Calculated properties

Within transition-state theory on HSE06-D3(BJ)//r²SCAN+rVV10, the reaction H* + H* → H2(g) (recombinative desorption) at neighbouring atoms of two dimers in one row (Ge-H and Sn-H) on Ge(001) 2×1 surface without co-adsorbates (A = 2.56 nm² per surface cell) (remark: r2SCAN+rVV10 missed its lab check on barriers) is found to have a log10 of the rate constant of crossing the barrier in s⁻¹ (300 °C) of 2.1, a log10 of the rate constant of crossing the barrier in s⁻¹ (400 °C) of 3.7 and a log10 of the rate constant of crossing the barrier in s⁻¹ (500 °C) of 5.0.
gaseous RhCl⁺ (quartet, cation of: rhodium monochloride) was studied in PBE0-D3(BJ)//ωB97X-D3(BJ) (remark: the doublet is spin-contaminated, so the true gap may differ much), where its electronic energy of the doublet relative to the quartet equals 0.44 eV.